First-principles data

When VRuRhZn in F-43m is calculated with r²SCAN, the formation energy from the elements is -0.45 eV atom⁻¹.
When monoclinic AgGaS2O8 in C2/m, No. 12 is calculated with GW (G0W0@r²SCAN), the calculated band-gap energy is 6.28 eV.
We ran r²SCAN on tetragonal copper dialuminide in I4/mmm, No. 139 and found that its Cu–Al nearest-neighbor distance is 2.61 Å.
We ran r²SCAN on K3Ca4F12 in Im-3 and found that its occupation n_3p per K atom is 6.0, its DOS-weighted average of E − EF over occupied K 3p states is -9.35 eV, its occupation n_2p per F atom is 5.7 and its DOS-weighted average of E − EF over occupied F 2p states is -0.70 eV.
We ran r²SCAN+rVV10 on orthorhombic SnMnRb2Te4 in Fddd, No. 70 and found that its magnetic moment is 0.00 μB per atom.
We ran r²SCAN on CaSnB12 in Fm-3m and found that its average Bader charge of Ca is 1.58 e, its average Bader charge of Sn is 1.24 e and its average Bader charge of B is -0.24 e.
When orthorhombic CuAg2F4 in Cmmm, No. 65 is calculated with HSE06, the calculated band-gap energy is 2.76 eV.
We ran r²SCAN on orthorhombic CuSc2Se in Cmcm, No. 63 and found that its occupation n_3d per Sc atom is 1.9, its DOS-weighted average of E − EF over occupied Sc 3d states is -2.21 eV, its occupation n_3d per Cu atom is 9.7, its DOS-weighted average of E − EF over occupied Cu 3d states is -3.33 eV, its occupation n_4p per Se atom is 4.8 and its DOS-weighted average of E − EF over occupied Se 4p states is -4.85 eV.